{"compound": "monoclinic hafnia", "system": "Sr_Hf-Ti_Hf, charge -1, spin 1/2, about C1 symmetry, nucleus: Sr with 7 O at 2.27 to 2.55 Å, part of the defect, 4.45 Å from the atom with the most spin", "method": "DD-PBE0 on HSE06 geometries", "remark": "this charge is never the stable one", "N↑ − N↓ in the atom's Voronoi cell [electrons]": 0.008}